## GaBP2 in P3m1, No. 156
WC results
remark: doubtful: the gap is so narrow that the bands may be crossed or inverted
calculated minimum direct energy gap: 0.435 eV

## InAlO3 in R3c, No. 161
optB88-vdW results
m_h* (harmonic average over directions): 2.692 mₑ

## Sn4C2TeSe in P-6m2, No. 187, at 6 GPa
DFT (r2SCAN) results
ΔV/V_0: -6.088 %

## Rb3KCu2Sb2 in Pm, No. 6, -1.2% uniaxial strain along [100]
hybrid DFT (HSE06) results
calculated minimum direct energy gap: 1.816 eV